Task: estimate the PBEsol+DMFT result for PbNiC2O6 (R-3m) (at 2.5 GPa).
Answer: largest screened d-shell local moment in the paramagnetic phase 1.859 μ_B and largest instantaneous d-electron local moment 1.897 μ_B